Simulation summary

Calculations on Cu2Te3Ti [Pmmn] (temperature: 600, bands: hse06, carriers: holes, doping: 19) with AMSET without the carriers' screening of phonons (r²SCAN's bands fitted to HSE06's, with spin-orbit coupling) yield a polar optical phonon (POP) fraction of intrinsic hole scattering at 600 K of 58 %, an intrinsic hole–polar-phonon scattering rate at 600 K of 22.4 per ps, a hole conductivity σp from AMSET (10¹⁹ holes/cm³, 600 K) of 78 S/cm and a Seebeck coefficient calculated with AMSET at 600 K and a hole concentration of 10¹⁹ cm⁻³ of 412 uV/K.